formula & symmetry & case & theory & remark & result & measured \\
\hline
Co1 Ru1 & C2/m, no. 12 & - & DFT-PBE & - & D(E) averaged from about 0.2 eV below to about 0.2 eV above E$_F$ 1.286 states/eV per atom; avg. Fermi velocity v$_F$ 3.093 10⁵ m/s; spin polarisation near the Fermi level 8.15 %; largest on-site spin moment 1.023 Bohr magnetons & - \\
corundum-type Ga$_2$O$_3$ & - & [0001], [1$\bar{1}$00] shear strain component = +1.5% & PBE+D3(BJ) & - & theoretical energy band gap 2.66 eV & unstrained Ga2O3 (α, corundum, R-3c): band gap = 5.1 eV \\
Al1 In1 N5 Y3 & Cm, no. 8 & - & PET-OMat-S (machine-learned potential) & - & ΔH$_f$ -1.14 eV/atom & - \\
Mo4 V1 & Fmmm, no. 69 & ε_[100] = -3%, uniaxial & DFT-PBE & - & first-shell Mo bond distance (max.) 3.183 Å; mean ε$_{trans}$ 0.801 % & - \\
ordered GaAs$_{0.8}$Sb$_{0.2}$ & R3m, no. 160 & -1% (10$\bar{1}$0) biaxial strain & MACE-MPA-0 (machine-learned potential) & - & atomic volume 24.5 Å3/atom & - \\
Al1 In1 S3 & P6$_3$/mmc, no. 194 & - & DFT-PBEsol & - & atomic volume 20.6 Å3/atom & - \\
Sr3PBi & P-6m2 & - & PET-OMat-S (machine-learned potential) & - & lowest zone-center optical phonon frequency (negative if imaginary) 40.95 cm⁻¹ & - \\
Na2S & P63/mmc & - & DFT-PBE & doubtful & cell length c 6.643 Å & - \\
Hf1 Se1 Te1 & P$\bar{6}$m2, no. 187 & - & DFT-PBEsol & doubtful: it includes the strain energy of another functional's geometry & ΔH$_f$ -0.91 eV/atom & - \\
Cd2Sn2GeO8 & C2/m & - & DFT-PBEsol & - & atomic volume 13.7 Å3/atom & - \\
Bi1 Sb1 Te3 & Pnma, no. 62 & - & RPBE & - & harmonic mean of the directional hole effective masses 0.167 mₑ & Bi1 Sb1 Te3 (R-3m): hole mass = 0.14 m_e (single crystal, cyclotron mass, p-type metallic sample, Shubnikov-de Haas oscillations) \\
Ga1 In2 P1 Sb2 & I$\bar{4}$m2, no. 119 & ε_[001] = -1%, uniaxial & PET-OMAD-S (machine-learned potential) & without LO-TO splitting & maximum zone-center phonon frequency (no LO-TO splitting) 286 cm⁻¹ & - \\
layered perovskite Sr2RuO4 & I4/mmm & +2% uniaxial strain along [100], other dimensions held & PET-OMat-S (machine-learned potential) & - & strain-induced change in total energy 3.333 meV atom⁻¹; axial stress under uniaxial loading (tensile positive) 3.816 GPa & - \\
Ru2FeSi & Fm-3m & - & DFT-PBE & - & a 5.902 Å; density 9.241 g cm⁻³; average nearest-neighbor distance 2.556 Å & - \\
Ba1 O6 Sr1 Ti2 & P4/mmm, no. 123 & - & MACE-MPA-0 (machine-learned potential) & - & atomic volume 12.7 Å3/atom & - \\
GeSi6C7 & R3m & -0.5% uniaxial strain along [11-20] & GFN1-xTB (tight binding) & - & theoretical lowest direct bandgap 2.963 eV & - \\
Li2Zn4PtNi & R-3m & - & PET-OMat-S (machine-learned potential) & - & lowest zone-center optical phonon frequency (negative if imaginary) 73.40 cm⁻¹ & - \\
Al1 O8 V1 Zn4 & P2/m, no. 10 & - & DFT-HSE06 & - & theoretical lowest direct bandgap 1.762 eV & - \\
C6 Ge1 Si5 & P3m1, no. 156 & ε_[11$\bar{2}$0] = +1.5%, uniaxial & DFT-PBEsol & - & theoretical lowest direct bandgap 2.975 eV & - \\
Al1 B1 P2 & Pmm2, no. 25 & - & r2SCAN+D3(BJ) & - & atomic volume 19.9 Å3/atom & - \\
Ba2 Ca1 Nb3 O9 & Cmmm, no. 65 & ε_[100] = +1%, uniaxial & DFT-PBEsol & - & D(E) averaged from about 0.4 eV below to about 0.4 eV above E$_F$ 0.238 states/eV per atom; strain-induced change in total energy 0.853 meV atom⁻¹; axial stress under uniaxial loading (tensile positive) 2.075 GPa & - \\
O4 P1 Ta1 & Cmmm, no. 65 & - & MACE-MPA-0+D3(BJ) (machine-learned potential) & - & lowest zone-center optical phonon frequency (negative if imaginary) -177.3 cm⁻¹ & - \\
ordered Mg$_{0.5}$Zn$_{0.5}$Se & R$\bar{3}$m, no. 166 & ε_[0001] = +2%, uniaxial & DFT-PBE & - & mean ε$_{trans}$ -0.438 % & - \\
La1 O6 Sb1 Sc2 & R32, no. 155 & at 8 GPa & PET-MAD-S 1.6 (machine-learned potential) & - & atomic volume 12.4 Å3/atom & - \\
O6 Pb2 Sn1 Ti1 & Fm$\bar{3}$m, no. 225 & - & HSE03 & - & theoretical lowest direct bandgap 3.965 eV & - \\
Pd1 Pt2 Si3 & P4mm, no. 99 & - & SevenNet-l3i5 (machine-learned potential) & - & C44 40.04 GPa & - \\
Ge2 Ni1 Pt3 Si2 & Pm, no. 6 & +3% equibiaxial strain in (100), other strain components zero & DFT-PBEsol & - & D(E) averaged from about 0.2 eV below to about 0.2 eV above E$_F$ 0.344 states/eV per atom; strain-induced change in total energy 26.63 meV atom⁻¹; average in-plane stress (tensile positive) 8.780 GPa & - \\
YAlGa2N4 & Cm & - & DFT-PBE & - & lowest zone-center optical phonon frequency (negative if imaginary) 55.09 cm⁻¹ & - \\
fluorite-type CoSi2 & Fm-3m & +2.4% uniaxial strain along [111], other dimensions held & DFT-PBEsol & - & average nearest-neighbor distance 2.314 Å; minimum first-shell distance around Co 2.314 Å; first-shell Co bond distance (max.) 2.335 Å & - \\
Co3 Ir1 Si4 & R3, no. 146 & - & MACE-MPA-0 (machine-learned potential) & - & lowest zone-center optical phonon frequency (negative if imaginary) 122.8 cm⁻¹ & - \\
α-quartz SiO$_2$ & - & ε_[1$\bar{1}$00] = +3%, uniaxial & DFT-PBEsol & - & lowest zone-center optical phonon frequency (negative if imaginary) 101.2 cm⁻¹; average electronic part of the relative permittivity 2.450; isotropically averaged refractive index n(λ → ∞) 1.565 & unstrained SiO2 (quartz, P3121): refractive index = 1.553 (at 589.3 nm, 293 K); unstrained SiO2 (α-quartz, P3121): electronic permittivity = 2.4 \\
Ge1 Si2 & C2/c, no. 15 & -1.2% (001) biaxial strain & DFT-PBE & - & a 11.61 Å; b-axis lattice constant 6.706 Å; cell length c 7.566 Å; density 3.382 g cm⁻³; average nearest-neighbor distance 2.361 Å; minimum first-shell distance around Si 2.338 Å & - \\